Simulation summary

According to r²SCAN+rVV10 with HSE06 band edges, the hydrogen interstitial in antiperovskite Sr3GeO (space group Pnma, #62) has a zero phonon line (electron capture at charge 0) of 0.45 eV, a relaxation energy (electron capture at charge 0) of 0.45 eV, a mean phonon energy (electron capture at charge 0) of 54 meV and a classical barrier to nonradiative capture (electron capture at charge 0) of 0.00 eV.

According to r²SCAN+rVV10, a self-trapped hole (STH) in monoclinic InSbS (space group C2/m, #12) (remark: no self-trapped carrier was found) has a trapping energy of 0.00 eV.

According to r²SCAN with HSE06 band edges, a strontium-site vacancy in hexagonal Sr2(NO3)(OH)3 (space group P-62m, #189) has a zero phonon line (electron capture at charge -1) of 2.36 eV, a relaxation energy (electron capture at charge -1) of 1.29 eV, a mean phonon energy (electron capture at charge -1) of 80 meV, a lower bound on the Huang Rhys factor (electron capture at charge -1) of 16.3, a classical barrier to nonradiative capture (electron capture at charge -1) of 0.22 eV and an emission peak if radiative (electron capture at charge -1) of 1.06 eV.

According to r²SCAN+rVV10 with HSE06 band edges, Se on Pb's site in rock-salt PbSe (space group Fm-3m) (in the growth that favours it most) (remark: further charges may be stable) has a formation energy with Fermi level in mid gap of 0.61 eV.

According to DFT-HSE06, a magnesium antisite on the silicon site in olivine-type Mg2SiS4 (space group Pnma, #62) (remark: further charges may be stable) has a transition level above valence band (+4/+2) of 0.17 eV, a transition level below conduction band (+4/+2) of 3.86 eV, a transition level above valence band (+2/0) of 0.99 eV, a transition level below conduction band (+2/0) of 3.04 eV, a transition level above valence band (0/-2) of 1.16 eV and a transition level below conduction band (0/-2) of 2.87 eV.

According to DFT-HSE06, chlorine at the sulfur position in orthorhombic Ca2SiS4 (space group Pnma, #62) (site 8d at 0.17 0.54 0.27) has a transition level above valence band (+1/0) of 2.81 eV, a transition level below conduction band (+1/0) of 1.44 eV, a transition level above valence band (0/-1) of 3.06 eV and a transition level below conduction band (0/-1) of 1.19 eV.

At the r²SCAN with HSE06 band edges level, Si on Al's site in Ga3AlN4 (space group Pm) (in the growth that favours it most) shows a formation energy with Fermi level in mid gap of -0.36 eV.

According to DFT-HSE06, a complex of strontium at the hafnium position and yttrium at the hafnium position in o-HfO2 (space group Pca2_1, #29) (remark: the host may rearrange around Sr_Hf–Y_Hf(+2); the host may rearrange around Sr_Hf–Y_Hf(+1)) has a transition level above valence band (+2/+1) of 0.41 eV and a transition level below conduction band (+2/+1) of 5.68 eV.

At the r²SCAN with HSE06 band edges level, an oxygen-site vacancy in monoclinic Sr2TiO(PO4)2 (space group Cc, #9) (site 4a at 0.0 0.21 0.0) (remark: further charges may be stable) shows a transition level above valence band (+2/+1) of 3.33 eV and a transition level below conduction band (+2/+1) of 1.21 eV.

According to r²SCAN+rVV10, PaHCl (space group R-3m) has an exfoliation energy of 18.8 meV/Å², an exfoliation energy of 32 meV/atom, an exfoliation energy from a better stacking of 19.1 meV/Å², a layer states at Fermi level of 0.64 per eV per atom and a layer work function of 4.77 eV.

According to DFT-r2SCAN, the (201) surface of ScTi3N4 (space group Cmmm) (ending in ScTi3N4 over ScTi3N4) has an outer atoms move out from slab middle (N) of 0.03 Å, an outer atoms move out from slab middle (Sc) of 0.05 Å and an outer atoms move out from slab middle (Ti) of -0.14 Å.

At the DFT-r2SCAN level, a (0001)-oriented surface of rhombohedral MgRhF6 (magnesium rhodium fluoride) (space group R-3, #148) (half a plane of Mg termination above 3 F) shows a surface energy of 0.5 J/m2.

At the DFT-r2SCAN level, a random alloy of Fe0.25Cd0.75Pt (space group P4/mmm) shows a volume of 16 Å³/atom.

At the DFT-r2SCAN level, a chemically disordered alloy of Sc1.25Y0.75O3 (space group Ia-3, #206) shows a mixing energy of 29.6 meV/atom, an interaction parameter of 0.316 eV per shared site, a density of 4.37 g/cm³ and a volume above Vegard's law of 0.1 %.

At the DFT-r2SCAN level, Ti5MoC6 (space group C2/m) shows a formation energy of -0.9 eV/atom.

At the DFT-HSE06 level, a barium-site vacancy in orthorhombic Ba2Ge2Te5 (space group Pna2_1, #33) (site 4a at 0.18 0.06 0.48) (remark: further charges may be stable) shows a transition level above valence band (-1/-2) of 0.57 eV and a transition level below conduction band (-1/-2) of 0.77 eV.

At the DFT-HSE06 level, Bi on Si's site next to interstitial N in diamond cubic Si (space group Fd-3m) (remark: shallow levels aren't counted) shows a highest stable charge of 2 e and a lowest stable charge of 0 e.

At the DFT-HSE06 level, orthorhombic CrSAt (space group Pmmn, #59) shows a theoretical layer band gap of 1.08 eV.

At the r²SCAN with HSE06 band edges level, the oxygen self-interstitial in monoclinic RbLaW2O8 (rubidium lanthanum tungsten oxide) (space group C2/m, #12) shows a transition level above valence band (+2/+1) of 0.43 eV, a transition level below conduction band (+2/+1) of 4.77 eV, a transition level above valence band (+1/0) of 1.29 eV, a transition level below conduction band (+1/0) of 3.90 eV, a transition level above valence band (0/-2) of 2.95 eV and a transition level below conduction band (0/-2) of 2.25 eV.

As measured, CaF2 (Fm-3m) has an ionisation energy of 11.96 eV (printed as work function, Fermi energy plus half the gap). At the DFT-HSE06 level, a (1 0 0)-oriented surface of PbCl2-type CaF2 (F termination above F and 2 Ca, from the bulk band edges) shows an ionization potential of 9.8 eV.

At the DFT-r2SCAN level, a (0 0 1)-oriented surface of orthorhombic Sr3CaCu4O8 (strontium calcium copper oxide) (space group Pmmm, #47) (SrO termination above CuO and CaO and, on the other side, CuO termination above SrO, CuO, SrO, CuO and CaO) shows a mean surface energy of 1.20 J/m² and a mean tensile surface stress averaged over directions of 2.5 N/m.

At the r²SCAN+rVV10 level, a chemically disordered alloy of Ge0.114Pb0.886Te (space group Fm-3m, #225) shows a mixing energy of 10.9 meV/atom, an interaction parameter of 0.216 eV per shared site, a density of 7.89 g/cm³ and a volume above Vegard's law of 1.2 %.

According to r²SCAN+rVV10 with HSE06 band edges, oxygen at the chlorine position in monoclinic ICl3 (space group P2_1/c, #14) (site 4e at 0.25 0.75 0.3, in equilibrium with the phases into which the crystal would decompose) has a formation energy with Fermi level at valence band top (charge +1) of 1.30 eV, a formation energy with Fermi level at valence band top (charge 0) of 1.79 eV and a formation energy with Fermi level at valence band top (charge -1) of 3.37 eV.

At the DFT-r2SCAN level, a (10-10)-oriented surface of 2H-Au (Au termination above Au) shows an outer atoms move out from slab middle (Au) of -0.15 Å.

At the r²SCAN+rVV10 with HSE06 band edges level, tin at the indium position in rhombohedral InBr3 (indium bromide) (space group R-3, #148) shows a unpaired electrons (charge +1) of 0.00, a unpaired electrons (charge 0) of 1 and a unpaired electrons (charge -1) of 0.00.

At the r²SCAN with HSE06 band edges level, nitrogen at the oxygen position in ZnGeO3 ilmenite (in the growth that favours it most) shows a formation energy with Fermi level at valence band top (charge 0) of 2.91 eV and a formation energy with Fermi level at valence band top (charge -1) of 5.31 eV.

According to r²SCAN+rVV10 with HSE06 band edges, iodine at the tellurium position in tetragonal CsNaTe (cesium sodium telluride) (space group P4/nmm, #129) has a transition level above valence band (+1/0) of 2.84 eV and a transition level below conduction band (+1/0) of 0.06 eV.

According to DFT-HSE06, a gallium-site vacancy in hexagonal Ga(IO3)3 (space group P6_3, #173) (remark: further charges may be stable) has a transition level above valence band (+1/0) of 2.20 eV, a transition level below conduction band (+1/0) of 2.71 eV, a transition level above valence band (0/-3) of 2.60 eV and a transition level below conduction band (0/-3) of 2.31 eV.

At the DFT-r2SCAN level, a neutral bismuth-site vacancy in monoclinic YBiO4 (yttrium bismuth oxide) (space group C2/c, #15) (Bi-rich) shows a unrelaxed formation energy of 11.18 eV and a change of net moment of 1 μB.

According to DFT-r2SCAN, a (0 0 1)-oriented surface of tetragonal Nb4CuSi (niobium copper silicide) (space group P4/mcc, #124) (half a plane of CuSi termination above 4 Nb) has a surface energy of 2.5 J/m2.

At the r²SCAN+rVV10 with HSE06 band edges level, Sb on Se's site in monoclinic InSe (space group C2/m) (remark: further charges may be stable) shows an emission width at 300 K (electron capture at charge 0) of 0.30 eV.

According to DFT-HSE06, a magnesium-site vacancy in orthorhombic BaCaMgSbP (space group Cmc2_1, #36) (remark: further charges may be stable) has a transition level above valence band (+3/+2) of 0.09 eV, a transition level below conduction band (+3/+2) of 1.21 eV, a transition level above valence band (+2/-2) of 0.20 eV and a transition level below conduction band (+2/-2) of 1.10 eV.